A (010)-oriented surface of Sc3RhCo2Ge3 [Amm2] (5.5 Å slab) was studied in r²SCAN+rVV10, where its electronic DOS in a window of about ±0.2 eV centered on the Fermi energy equals 0.618 states/eV per atom, its spin polarization around the Fermi energy equals -21.87 % and its largest local spin magnetic moment μ_spin equals 1.720 μ_B.
A (11-20)-oriented surface of Sc2SbSe [P-6m2] (5.9 Å slab) was studied in LDA, where its electronic DOS in a window of about ±0.2 eV centered on the Fermi energy equals 0.608 states/eV per atom.
Within N12, a (10-10)-oriented surface of Ti2TaC2N [P-3m1] (8.0 Å slab) is found to have an electronic DOS in a window of about ±0.2 eV centered on the Fermi energy of 0.450 states/eV per atom.
Within r²SCAN, a (10-10)-oriented surface of Y3PtZn3Si2 [P-62m] (17.6 Å slab) is found to have an electronic DOS in a window of about ±0.2 eV centered on the Fermi energy of 0.380 states/eV per atom.
TaPtS2Se2 [Cm] was studied in BEEF-vdW, where its electronic DOS in a window of about ±0.2 eV centered on the Fermi energy equals 0.641 states/eV per atom.
Within HISS, a (100)-oriented surface of Fe2Co5Ge [Pbam] (12.2 Å slab) is found to have an electronic DOS in a window of about ±0.2 eV centered on the Fermi energy of 0.171 states/eV per atom, a spin polarization around the Fermi energy of 19.89 % and a largest local spin magnetic moment μ_spin of 3.338 μ_B.
Within GGA-PBEsol, a (010)-oriented surface of Nb2Mo3Si10 [Fmmm] (8.0 Å slab) is found to have an electronic DOS in a window of about ±0.2 eV centered on the Fermi energy of 0.520 states/eV per atom.
The (100) surface of Sc2O [I41/amd] (10.9 Å film) was studied in r²SCAN, where its electronic DOS in a window of about ±0.2 eV centered on the Fermi energy equals 0.706 states/eV per atom.
A (10-10)-oriented surface of Y3AuAl3Ge2 [P-62m] (18.1 Å slab) was studied in BEEF-vdW, where its electronic DOS in a window of about ±0.2 eV centered on the Fermi energy equals 0.468 states/eV per atom.
A (100) slab of TaNb2W2Mo (~10 Å thick, indexed on the ordered crystal's axes, outermost Mo replaced by Ti) was studied in BLYP, where its electronic DOS in a window of about ±0.2 eV centered on the Fermi energy equals 1.215 states/eV per atom.
Within GGA-PBEsol, a (10-10)-oriented surface of Nb4V2Mo3 [P-3m1] (11.6 Å slab) is found to have an electronic DOS in a window of about ±0.2 eV centered on the Fermi energy of 1.056 states/eV per atom.
Within r²SCAN+SOC, a (100)-oriented surface of AgCu [P4/nmm] (5.7 Å slab) is found to have an electronic DOS in a window of about ±0.2 eV centered on the Fermi energy of 0.309 states/eV per atom.
A (001)-oriented surface of Sc3GeS2 [Immm] (11.2 Å slab) was studied in HSE06, where its electronic DOS in a window of about ±0.2 eV centered on the Fermi energy equals 0.342 states/eV per atom.
Within GGA-PBEsol, the (110) surface of LaCuIn2 [Cmcm] (8.3 Å film) is found to have an electronic DOS in a window of about ±0.2 eV centered on the Fermi energy of 0.780 states/eV per atom.
MoCrC [P3m1] was studied in GGA-PBEsol, where its electronic DOS in a window of about ±0.2 eV centered on the Fermi energy equals 0.638 states/eV per atom, its average band velocity magnitude at E_F equals 4.357 10⁵ m/s, its G_H equals 151.7 GPa, its VRH-averaged elastic modulus E equals 385.1 GPa, its c11 equals 510.1 GPa and its c12 equals 135.4 GPa.
Within r²SCAN, a (001)-oriented surface of FeCu8 [I4/mmm] (5.3 Å slab) (remark: not the ground state) is found to have an electronic DOS in a window of about ±0.2 eV centered on the Fermi energy of 0.466 states/eV per atom and a largest local spin magnetic moment μ_spin of 3.321 μ_B.
Within LDA, the (110) surface of Zr2TaFe [P4mm] (6.6 Å film) is found to have an electronic DOS in a window of about ±0.2 eV centered on the Fermi energy of 1.149 states/eV per atom and a largest local spin magnetic moment μ_spin of 0.002 μ_B.
Within r²SCAN, a (001)-oriented surface of B19′ NiTi (9.3 Å slab) is found to have an electronic DOS in a window of about ±0.2 eV centered on the Fermi energy of 0.573 states/eV per atom.
Within r²SCAN, Ba2Pt3 [Cmce] is found to have an electronic DOS in a window of about ±0.2 eV centered on the Fermi energy of 0.295 states/eV per atom.
Within LDA, the (010) surface of TiV3 [Cmcm] (8.6 Å film) is found to have an electronic DOS in a window of about ±0.2 eV centered on the Fermi energy of 1.629 states/eV per atom.
Within rVV10, a 2D sheet of ordered Hf0.5Ti0.5Se1.75Te0.25 [Pm] (2 ML) is found to have an electronic DOS in a window of about ±0.2 eV centered on the Fermi energy of 0.287 states/eV per atom.
A (10-10)-oriented surface of Y2MnGa3 [P6_3/mmc] (14.3 Å slab) was studied in r²SCAN+rVV10, where its electronic DOS in a window of about ±0.2 eV centered on the Fermi energy equals 0.486 states/eV per atom, its spin polarization around the Fermi energy equals 3.13 % and its largest local spin magnetic moment μ_spin equals 3.869 μ_B.
Within GGA-PBEsol, a (0001)-oriented surface of La2Pd6B [P-3m1] (21.2 Å slab) is found to have an electronic DOS in a window of about ±0.2 eV centered on the Fermi energy of 0.344 states/eV per atom.
Within GGA-PBEsol, a (100)-oriented surface of Y5Bi4Se [I4/m] (9.7 Å slab) (remark: doubtful) is found to have an electronic DOS in a window of about ±0.2 eV centered on the Fermi energy of 0.397 states/eV per atom.
A (001) slab of TaNb11 (thickness t ≈ 15 Å) was studied in vdW-DF3-opt1, where its electronic DOS in a window of about ±0.2 eV centered on the Fermi energy equals 1.160 states/eV per atom.
Within r²SCAN, the (100) surface of SrCo2GeN [Cmcm] (5.8 Å film) is found to have an electronic DOS in a window of about ±0.2 eV centered on the Fermi energy of 0.728 states/eV per atom.
A (111)-oriented surface of Y2Ni6B [Fm-3m] (17.8 Å slab) was studied in r²SCAN (remark: doubtful: the average over energy may be far from the value at the Fermi level itself, and can even change the other way), where its electronic DOS in a window of about ±0.2 eV centered on the Fermi energy equals 0.517 states/eV per atom.
Within GAM, Ti4IrAu [P4/mmm] is found to have an electronic DOS in a window of about ±0.2 eV centered on the Fermi energy of 0.514 states/eV per atom.
WCrB2 [I4_1md] was studied in OFR2, where its electronic DOS in a window of about ±0.2 eV centered on the Fermi energy equals 0.443 states/eV per atom.
Within HISS, a (010) film of Pt5In (about 8 Å thick ({110} on the underlying cubic axes), with Au for the outermost Pt) is found to have an electronic DOS in a window of about ±0.2 eV centered on the Fermi energy of 0.433 states/eV per atom.
Within HSE06, a (110) film of La5AgZn4 (about 8 Å thick, with Li for the outermost Ag) is found to have an electronic DOS in a window of about ±0.2 eV centered on the Fermi energy of 0.699 states/eV per atom.
The (100) surface of Ni5Ge [Cmmm] (3.5 Å film) was studied in r²SCAN, where its electronic DOS in a window of about ±0.2 eV centered on the Fermi energy equals 0.993 states/eV per atom, its spin polarization around the Fermi energy equals -49.77 % and its largest local spin magnetic moment μ_spin equals 0.692 μ_B.